When LuVO<sub>3</sub> [Pm-3m] is calculated with PBEsol, the density of states within about 0.2 eV of the Fermi energy is 0.519 states/eV per atom. We ran PBE on MoCo2Al [Fm-3m] (-3% uniaxial strain along [001]) and found that its density of states within about 0.2 eV of the Fermi energy is 0.935 states/eV per atom, its mean magnitude of the group velocity on the Fermi surface is 2.346 10⁵ m/s, its electron spin polarization in an energy window around E<sub>F</sub> is 11.95 % and its largest local spin magnetic moment μ<sub>spin</sub> is 1.094 μ_B. When δ-tungsten mononitride is calculated with rSCAN, the density of states within about 0.2 eV of the Fermi energy is 0.497 states/eV per atom and the mean magnitude of the group velocity on the Fermi surface is 7.271 10⁵ m/s. We ran PBEsol on LiYCu<sub>4</sub> [F-43m] (-1.5% uniaxial strain along [110]) and found that its density of states within about 0.2 eV of the Fermi energy is 0.600 states/eV per atom, its strain energy per atom is 0.729 meV atom⁻¹ and its longitudinal stress in uniaxial tension (+) or compression (−) is -1.309 GPa.